According to r2SCAN+rVV10, an unsupported (112) nanosheet comprising 8 cationic layers of t-Hf0.5Zr0.5O2 (P42/nmc) (indexed on a 3.6 × 3.6 × 5.2 Å cell, Hf and Zr in alternate planes, with 3 HF taken up on each face per 37 Å² cell) (remark: not checked against measurements; it may have no barrier to the lower form; only metastable) has a polar displacement of the cations relative to the anions in the film's middle (in-plane magnitude) of 0.045 Å.